Computed values

Formula; Space group; System; Method; Remark; Result
Al5Pt2Ti; I4/mmm; +2.4% [100] uniaxial strain, lateral dimensions fixed; r²SCAN; -; "density of states within about 0.2 eV of the Fermi energy 0.285 states/eV per atom; E(ε) − E(0) 5.843 meV atom⁻¹; uniaxial stress σ (positive in tension) 5.064 GPa"
BPt3Sr; P4mm; -; WC; -; density of states within about 0.2 eV of the Fermi energy 0.357 states/eV per atom
Al4HfIr5; P4/mmm; +0.75% strain applied along the [001] axis; LDA; -; density of states within about 0.2 eV of the Fermi energy 0.229 states/eV per atom
C2N2TaTi3; R-3m; under biaxial strain of +1.5% in the (10-10) plane; GGA-PBEsol; -; "density of states within about 0.2 eV of the Fermi energy 0.357 states/eV per atom; E(ε) − E(0) 8.342 meV atom⁻¹; direction-averaged in-plane stress σ_ip (positive for tension) 8.924 GPa"
Cr2S6Ti; C2/m; -; rVV10; -; "density of states within about 0.2 eV of the Fermi energy 0.473 states/eV per atom; electron spin polarization in an energy window around E_F 67.17 %; largest atomic spin magnetic moment 2.267 Bohr magnetons"
AlPt2Ti; P4/mmm; -; HSE; -; "density of states within about 0.2 eV of the Fermi energy 0.357 states/eV per atom; mean Fermi speed 5.448 10⁵ m/s"
Al5N3PSb; R3m; -; HSE; -; density of states within about 0.2 eV of the Fermi energy 0.106 states/eV per atom
ordered W0.6Mo0.4N; Cm; -; rSCAN; -; density of states within about 0.2 eV of the Fermi energy 0.516 states/eV per atom
δ-TiH2; Fm-3m; -1% uniaxial strain along [110]; r²SCAN; -; "density of states within about 0.2 eV of the Fermi energy 0.386 states/eV per atom; mean Fermi speed 2.383 10⁵ m/s; E(ε) − E(0) -3.132 meV atom⁻¹; uniaxial stress σ (positive in tension) 0.952 GPa"
2H-NbSe2; P63/mmc; -1% uniaxial strain along [11-20]; HISS; -; density of states within about 0.2 eV of the Fermi energy 0.736 states/eV per atom
AgMoNi2; P4/mmm; using the MoNi2Zn cell parameters; LAK; -; "density of states within about 0.2 eV of the Fermi energy 0.592 states/eV per atom; mean Fermi speed 4.764 10⁵ m/s"
Ni2Pt5RuTi2; P4/mmm; -; N12; -; "density of states within about 0.2 eV of the Fermi energy 1.342 states/eV per atom; electron spin polarization in an energy window around E_F -6.78 %; largest atomic spin magnetic moment 0.144 Bohr magnetons"
SeSnTe; C2/m; under biaxial strain of +0.5% in the (100) plane; LDA; doubtful: the average over energy may be far from the value at the Fermi level itself, and can even change the other way; density of states within about 0.2 eV of the Fermi energy 0.419 states/eV per atom
Sc2InSe; R3m; -; GGA-PBEsol; -; "density of states within about 0.2 eV of the Fermi energy 0.638 states/eV per atom; mean Fermi speed 3.481 10⁵ m/s"
Co5Ni3; Cmmm; -; GGA-PBEsol; -; "density of states within about 0.2 eV of the Fermi energy 1.096 states/eV per atom; electron spin polarization in an energy window around E_F -71.84 %; largest atomic spin magnetic moment 1.636 Bohr magnetons"
Mn2Sn2Y; I4/mmm; -; LDA; not the ground state; "density of states within about 0.2 eV of the Fermi energy 1.175 states/eV per atom; electron spin polarization in an energy window around E_F -26.65 %; largest atomic spin magnetic moment 3.249 Bohr magnetons"
Ta2Au2C; R-3m; -; LDA; -; density of states within about 0.2 eV of the Fermi energy 0.500 states/eV per atom
CoNiPd4Sn2; Pmmm; -; GGA-PBEsol; -; "density of states within about 0.2 eV of the Fermi energy 0.784 states/eV per atom; electron spin polarization in an energy window around E_F -73.87 %; largest atomic spin magnetic moment 1.090 Bohr magnetons"
SSeV; R-3m; using the TaSeS cell parameters; r²SCAN+D3(BJ); -; "density of states within about 0.2 eV of the Fermi energy 0.455 states/eV per atom; electron spin polarization in an energy window around E_F 91.23 %; largest atomic spin magnetic moment 1.303 Bohr magnetons"
Ge7Y3; Cmmm; biaxially strained by +3.6% in the (001) plane, cell otherwise fixed; r²SCAN; -; "density of states within about 0.2 eV of the Fermi energy 0.399 states/eV per atom; E(ε) − E(0) 27.06 meV atom⁻¹; direction-averaged in-plane stress σ_ip (positive for tension) 5.494 GPa"
Mn4FeIr3; I4/mmm; -; GGA-PBEsol; -; "density of states within about 0.2 eV of the Fermi energy 0.777 states/eV per atom; electron spin polarization in an energy window around E_F 75.61 %; Voigt–Reuss–Hill shear modulus 99.46 GPa; isotropic Young's modulus in the Voigt–Reuss–Hill (VRH) scheme 263.4 GPa; elastic stiffness constant C11 426.9 GPa; elastic stiffness constant C12 96.02 GPa"
Al2CoFe; P4/mmm; -; r²SCAN; doubtful: it relaxed to a cell whose proportions differ from the given one's by over 8%; "density of states within about 0.2 eV of the Fermi energy 0.448 states/eV per atom; mean Fermi speed 4.041 10⁵ m/s; electron spin polarization in an energy window around E_F -48.28 %; largest atomic spin magnetic moment 2.438 Bohr magnetons"
AlCo4W; F-43m; -; HSE; -; "density of states within about 0.2 eV of the Fermi energy 0.486 states/eV per atom; electron spin polarization in an energy window around E_F 8.71 %"
TcCl6; P-31m; -; BEEF-vdW; -; "density of states within about 0.2 eV of the Fermi energy 0.687 states/eV per atom; electron spin polarization in an energy window around E_F 98.65 %; largest atomic spin magnetic moment 0.913 Bohr magnetons"
AgAl2Cu4Ni; Pm; -; GGA-PBEsol; -; density of states within about 0.2 eV of the Fermi energy 0.351 states/eV per atom
C4Cr4Sc; I4/m; -; SCAN+rVV10; -; density of states within about 0.2 eV of the Fermi energy 0.733 states/eV per atom
MAX-phase InNZr2; -; +1% strain applied along the [0001] axis; MGGAC; -; density of states within about 0.2 eV of the Fermi energy 0.398 states/eV per atom
AuCuPtSc; Pmmm; -; HSE12s; -; "density of states within about 0.2 eV of the Fermi energy 0.394 states/eV per atom; mean Fermi speed 6.214 10⁵ m/s"
PtSi3Sr; I4mm; -; LDA; -; density of states within about 0.2 eV of the Fermi energy 0.298 states/eV per atom
GeMn2V; P4/mmm; -; GGA-PBEsol; -; "density of states within about 0.2 eV of the Fermi energy 0.724 states/eV per atom; mean Fermi speed 2.309 10⁵ m/s; electron spin polarization in an energy window around E_F -75.05 %; largest atomic spin magnetic moment 0.670 Bohr magnetons"
Ge4NiPd2Pt; Pm; -; WC; -; density of states within about 0.2 eV of the Fermi energy 0.303 states/eV per atom
Fe2GaSi; P4/mmm; -; HSE; -; "density of states within about 0.2 eV of the Fermi energy 0.232 states/eV per atom; largest atomic spin magnetic moment 0.003 Bohr magnetons"